Calculated properties

zinc blende SiGe, point defect Cu_Si, an ordered alloy, charge 0, spin 1/2, about Cs symmetry, nucleus: Si with 4 Ge at 2.40 to 2.41 Å, 5.99 Å from the atom with the most spin by r²SCAN on HSE06 geometries (remark: not the lowest state that a search found; not HSE06's ground state; probably depends on the cell's size; a mean over unlike nuclei or directions; sensitive to the k-mesh; rough, as it's sensitive to the k-mesh; the isotropic part lacks core polarization) => isotropic ²⁹Si hyperfine coupling a -25.6 MHz, axial ²⁹Si hyperfine coupling b (A∥ = a + 2b) -5.35 MHz
bare C54-TiSi2(001), surface Ti atom (bonded to H and 8 Si, and to Si of the adsorbate; level with the adsorbate-free surface's top heavy atom) beside intact adsorbed trisilylamine, coverage 0.64 per nm² by RPBE ΔSCF on r²SCAN+rVV10 geometries (remark: its lab check passed, but had no case like this; the thin slab distorts; the surface is metastable, as it has a lower form; at best metastable, as a reacted form is lower; a bond of the surface opens) => core-level Ti 2p3/2 binding-energy shift (relative to the substrate's own line) 0.44 eV
amorphous In-Ga-Zn oxide (In:Ga:Zn = 2:1:2), Zn atom (bonded to 6 O; 3.99 Å from the defect) at interstitial H (charge -1; as H on metal; nearest metals In at 1.8 Å, Zn at 1.8 Å, In at 3.0 Å, Zn at 3.1 Å and Zn at 3.2 Å) by r2SCAN meta-GGA (remark: such values missed their lab check; a learned potential made the glass; usually not the lowest form at this charge) => quadrupole coupling C_Q of ⁶⁷Zn -30.9 MHz, field-gradient asymmetry η 0.77
aqueous conversion of [Co(CHN4)(H2O)5]⁺ (octahedral, quartet, ligand bound by 1 ring N) to [Co(CHN4)(H2O)4]⁺ (trigonal bipyramidal, quartet, ligand bound by 1 ring N), balanced by liquid water; ligand, in any protonation state: tetrazolate by ωB97M-V/SMD//B3LYP-D4 with no outer waters (remark: not checked against measurements) => standard Gibbs energy change at 25 °C 19.7 kJ/mol
O(2×2)/Ru(0001) surface with hcp-site O at 1/4 ML coverage, C atom (bonded to H, 2 C and Ru; C-C 1.41 Å, C-Ru 2.25 Å; one of 6 alike) of intact adsorbed (benzene)(1,3-cyclohexadiene)ruthenium, 0.99 nm⁻² coverage by r²SCAN ΔSCF on r²SCAN+rVV10 geometries (remark: its lab check passed, but had no case like this) => core-level C 1s binding energy (from the Fermi level, calibrated to one measured line) 285.02 eV
amorphous SiO2 with 4.1 OH/nm², bis(acetylacetonato)dicarbonylruthenium adsorbed on a full inhibitor layer of acetic acid (bound by AcOH + OH* → C2H3O2* + H2O; 3.4 per nm²), supercell area of 1.45 nm² by r²SCAN+rVV10 (remark: crowded by its periodic images; one patch of a glass that a learned potential made; the slab has a lower form) => shortest distance from the molecule's O to an inhibitor's H 2.16 Å, height of the precursor's Ru above the undisturbed layer's top heavy atom 0.8 Å, net Bader charge of the adsorbed molecule 0.03 e
layered hexagonal AlN co-doped with 16.7 cat% Ca and 16.7 cat% Hf, held flat, zero pressure, one Al32Ca8Hf8N48 SQS by DFT (PBEsol) (remark: the same calculation in HSE06 missed its lab check) => calculated band gap (counting any defect levels) 0.9 eV
gas-phase dissociative electron attachment e⁻ + PtMe3(OH) → PtMe2(OH) + CH3⁻ by ωB97M-V//ωB97X-D3(BJ) (remark: not checked against measurements) => thermochemical threshold energy at 0 K 2.02 eV